First-principles data

Crystal & Space group & System & Theory & Remark & Result \\
\hline
Ti2Ni3Si4 & Cmce & - & GGA-PBEsol & - & density of states within about 0.4 eV of the Fermi level 0.471 states/eV per atom; shear modulus (Hill average) 82.31 GPa; Young's modulus (Hill average) 216.0 GPa; Poisson's ratio (Hill average) 0.312; longitudinal speed of sound in a polycrystal 7.239 km/s; transverse speed of sound in a polycrystal 3.784 km/s \\
Nb3S4 & P63/m & Sb_{Nb} defect, 1/12 substitution & r²SCAN+SOC & - & density of states within about 0.4 eV of the Fermi level 0.276 states/eV per atom \\
K2AuI5 & C2/m & - & r2SCAN meta-GGA & doubtful & hole mass (harmonic mean over directions) 0.229 m_e \\
BaYZn2Ge2 & P63/mmc & neutral H_{i} defect, supercell size: 36 atoms, reference: pure elements & r2SCAN meta-GGA & - & formation energy -0.75 eV \\
Ni4ZnAl3 & P4/mmm & Cd_{Al} defect (site 1 of 2), 1/12 substitution & r²SCAN+SOC & - & density of states within about 0.4 eV of the Fermi level 0.489 states/eV per atom \\
CaRhP & P213 & (001) surface, 12.3 Å film & HSE06 hybrid DFT & - & computed band gap 0.00 eV \\
ordered BeSe0.5Te0.5 & I-42d & - & HSE03 & - & computed band gap 2.76 eV \\
Sc2Al3Si2 & C2/m & - & r2SCAN meta-GGA & - & volume 16.9 Å³ per atom \\